Relaxed structures from a DFT study of the aqueous equilibrium [Mn(CH2N5)(H2O)5]⁺ + CH2N5⁻ ⇌ [Mn(CH2N5)2(H2O)4] + H2O; ligand, in any protonation state: 5-aminotetrazolate

They can include metastable forms and fragments. Learned potentials proposed many of the starting structures.

A dissolved species (2 C, 12 H, 1 Mn, 10 N and 4 O atoms, sextet), relaxed in B3LYP-D4 in a continuum of water:
29
pbc="F F F"
Mn -0.693 0.706 -0.2
N 2.141 -1.606 -1.01
C 1.836 -0.593 -1.884
N 0.836 0.288 -1.717
N 0.846 1.049 -2.837
N 1.796 0.646 -3.621
N 2.45 -0.388 -3.059
H 3.084 -1.975 -1.094
H 1.852 -1.459 -0.048
N -1.154 -2.244 1.902
C -0.09 -1.4 2.22
N 0.078 -0.195 1.657
N 1.212 0.293 2.197
N 1.706 -0.586 3.019
N 0.909 -1.669 3.064
H -2.057 -1.85 2.179
H -1.05 -3.165 2.326
O -1.511 1.983 -1.876
O 0.51 2.475 0.628
O -1.636 -1.289 -0.697
O -2.583 1.292 0.846
H -1.657 2.921 -1.679
H -0.752 1.948 -2.509
H 1.087 2.016 1.279
H 1.112 2.891 -0.01
H -1.197 -1.733 -1.439
H -1.49 -1.874 0.089
H -3.087 2.037 0.479
H -2.498 1.481 1.794

A dissolved species (2 C, 10 H, 1 Mn, 10 N and 3 O atoms, sextet), relaxed in B3LYP-D4 in a continuum of water:
26
pbc="F F F"
Mn 0.496 0.131 0.115
N -2.847 -2.007 -3.654
C -1.695 -1.709 -2.971
N -1.632 -0.923 -1.889
N -0.339 -0.976 -1.528
N 0.338 -1.743 -2.341
N -0.484 -2.228 -3.268
H -2.711 -2.322 -4.612
H -3.598 -1.328 -3.557
N 0.542 2.03 2.987
C 0.884 0.691 3.165
N 0.779 -0.23 2.19
N 1.255 -1.376 2.723
N 1.635 -1.139 3.942
N 1.414 0.153 4.261
H -0.441 2.156 2.734
H 0.753 2.591 3.812
O -1.623 0.892 0.195
O 2.378 -0.797 -0.655
O 1.338 2.125 0.293
H -1.756 1.841 0.044
H -2.042 0.429 -0.568
H 2.106 -1.29 -1.46
H 3.096 -0.205 -0.929
H 1.182 2.4 1.234
H 0.972 2.833 -0.261

A dissolved species (2 C, 12 H, 1 Mn, 10 N and 4 O atoms, sextet), relaxed in B3LYP-D4 in a continuum of water:
29
pbc="F F F"
Mn 0.197 0.547 -0.305
N 1.056 -3.085 -0.628
C 2.049 -2.181 -0.377
N 1.866 -0.853 -0.256
N 3.11 -0.337 -0.094
N 3.977 -1.298 -0.112
N 3.356 -2.479 -0.285
H 0.1 -2.803 -0.384
H 1.284 -4.051 -0.409
N -2.655 0.966 1.707
C -2.495 -0.309 1.192
N -1.519 -0.64 0.329
N -1.649 -1.97 0.141
N -2.641 -2.405 0.857
N -3.206 -1.386 1.534
H -2.565 1.702 1.004
H -3.503 1.073 2.26
O 0.217 1.222 1.878
O -1.213 2.3 -0.687
O -0.034 0.155 -2.511
O 1.897 2.042 -0.579
H -0.715 1.299 2.182
H 0.618 2.089 2.049
H -0.813 3.184 -0.659
H -1.702 2.269 -1.525
H -0.363 0.887 -3.056
H 0.759 -0.17 -2.967
H 1.93 2.777 0.053
H 2.659 1.453 -0.352

A dissolved species (2 C, 12 H, 1 Mn, 10 N and 4 O atoms, sextet), relaxed in B3LYP-D4 in a continuum of water:
29
pbc="F F F"
Mn 0.13 -0.435 1.042
N 0.479 3.567 -2.806
C 0.524 2.908 -1.6
N 0.181 1.624 -1.423
N 0.444 1.394 -0.13
N 0.917 2.471 0.441
N 0.984 3.454 -0.456
H 0.433 4.58 -2.737
H -0.18 3.185 -3.48
N -0.458 -1.082 -2.621
C -0.837 -2.012 -1.695
N -0.634 -1.904 -0.369
N -1.099 -3.064 0.158
N -1.553 -3.814 -0.795
N -1.409 -3.194 -1.981
H -0.305 -0.122 -2.289
H -0.916 -1.156 -3.524
O -1.929 0.338 1.588
O 2.23 -1.192 0.751
O -0.331 -2.057 2.567
O 1.066 0.861 2.672
H -2.323 -0.048 2.387
H -2 1.299 1.708
H 2.853 -1.027 1.477
H 2.318 -2.137 0.545
H -0.669 -2.745 1.941
H 0.445 -2.449 2.998
H 1.139 1.719 2.189
H 0.501 1.039 3.441

A dissolved species with 12 outer waters (2 C, 36 H, 1 Mn, 10 N and 16 O atoms, sextet), relaxed in B3LYP-D4 in a continuum of water:
65
pbc="F F F"
Mn -0.344 0.584 0.64
N -1.013 4.089 -3.582
C -0.595 3.62 -2.365
N -0.895 2.412 -1.869
N -0.225 2.35 -0.708
N 0.434 3.455 -0.51
N 0.228 4.285 -1.533
H -0.988 5.1 -3.693
H -1.859 3.66 -3.949
N -0.772 -0.254 -3.041
C -1.214 -1.143 -2.093
N -1.286 -0.887 -0.775
N -1.721 -2.037 -0.219
N -1.89 -2.931 -1.144
N -1.583 -2.409 -2.338
H -0.938 0.733 -2.786
H -1.067 -0.485 -3.988
O -2.35 1.19 1.399
O 1.651 -0.189 0.008
O -0.393 -1.271 2.097
O 0.563 1.542 2.445
H -2.944 0.402 1.477
H -2.253 1.515 2.321
H 2.295 -0.014 0.737
H 1.622 -1.176 -0.073
H -0.865 -1.898 1.508
H 0.484 -1.691 2.279
H 0.967 2.443 2.321
H -0.122 1.635 3.15
O 3 0.16 2.399
H 2.17 0.629 2.633
H 2.797 -0.784 2.572
O -0.032 -4.972 -0.52
H -0.195 -5.419 0.325
H -0.849 -4.455 -0.695
O 3.042 -2.575 -2.69
H 4.01 -2.549 -2.714
H 2.754 -1.63 -2.787
O 1.822 -2.915 -0.258
H 2.335 -2.902 -1.103
H 1.145 -3.625 -0.357
O -2.183 -1.05 4.123
H -2.072 -1.685 4.846
H -1.436 -1.215 3.493
O -3.744 -1.168 1.74
H -3.132 -1.657 1.152
H -3.364 -1.282 2.636
O 2.064 -2.46 2.415
H 2.14 -2.759 1.477
H 2.179 -3.248 2.967
O -1.618 -3.833 -4.723
H -0.709 -4.14 -4.854
H -1.593 -3.329 -3.866
O 1.654 3.935 1.891
H 2.617 3.866 1.805
H 1.297 3.839 0.964
O -1.646 1.619 4.065
H -1.898 2.188 4.808
H -1.884 0.694 4.315
O 2.086 0 -2.742
H 2.053 0.094 -1.765
H 1.135 -0.116 -2.976
O 1.379 6.812 -1.62
H 0.948 5.917 -1.584
H 0.802 7.384 -1.092

A dissolved species with 12 outer waters (2 C, 36 H, 1 Mn, 10 N and 16 O atoms, sextet), relaxed in B3LYP-D4 in a continuum of water:
65
pbc="F F F"
Mn -1.008 -0.348 -0.125
N 2.009 -2.481 -0.808
C 1.801 -1.358 -1.584
N 0.755 -0.527 -1.453
N 0.891 0.367 -2.455
N 1.953 0.074 -3.14
N 2.559 -1.005 -2.629
H 2.95 -2.861 -0.904
H 1.759 -2.355 0.176
N -2.613 -2.8 1.845
C -1.27 -2.646 2.108
N -0.516 -1.679 1.558
N 0.732 -1.912 1.995
N 0.724 -2.966 2.755
N -0.517 -3.461 2.859
H -3.118 -1.916 1.754
H -3.084 -3.465 2.455
O -1.737 1.061 -1.789
O -0.276 1.409 1.015
O -2.036 -2.217 -1.001
O -3.081 -0.012 0.738
H -1.96 1.993 -1.533
H -0.96 1.119 -2.381
H -1.057 1.944 1.289
H 0.271 1.985 0.425
H -1.377 -2.872 -1.357
H -2.454 -2.678 -0.246
H -3.7 -0.07 -0.018
H -3.119 0.924 1.059
O 3.182 -3.885 3.623
H 3.231 -4.832 3.424
H 2.265 -3.607 3.343
O -2.395 3.6 -1.046
H -3.061 4.054 -1.583
H -1.602 4.2 -1.02
O -4.074 -0.491 -1.97
H -3.544 -1.295 -1.798
H -3.372 0.175 -2.122
O 1.3 2.734 -0.792
H 1.027 2.174 -1.545
H 2.186 2.361 -0.536
O 4.861 -2.314 2.136
H 5.02 -2.749 1.284
H 4.287 -2.943 2.643
O -3.687 4.13 3.516
H -3.187 4.956 3.618
H -4.606 4.417 3.398
O 3.031 -0.242 1.852
H 3.73 -0.934 1.928
H 2.19 -0.757 1.858
O -0.121 5.048 -0.813
H 0.119 5.596 -1.575
H 0.514 4.291 -0.825
O -0.186 -4.029 -1.763
H 0.654 -3.608 -1.451
H -0.071 -4.144 -2.718
O -2.725 2.565 1.458
H -2.742 3.074 0.615
H -3.082 3.15 2.167
O 3.608 1.478 -0.145
H 3.843 0.953 -0.925
H 3.375 0.811 0.555
O 2.842 1.554 -5.339
H 2.508 1.038 -4.56
H 2.16 2.222 -5.502
